First-principles data

## hexagonal Y3CoAl3Si2 (#189), +1.5% shear strain between [0001] and [1-100]
PBEsol results
N(E) within ~0.2 eV of E_F: 0.274 states/eV per atom
strain energy: 1.377 meV atom⁻¹
shear stress component: 1.608 GPa

## rhombohedral Pt3CuSn6 (#166)
vdW-DF-C09 results
N(E) within ~0.2 eV of E_F: 0.349 states/eV per atom

## orthorhombic Zr2BAs (#63)
HSE06 results
N(E) within ~0.2 eV of E_F: 0.280 states/eV per atom

## tetragonal MgGa2Te4 (#97), at 2 GPa
LDA results
N(E) within ~0.2 eV of E_F: 0.110 states/eV per atom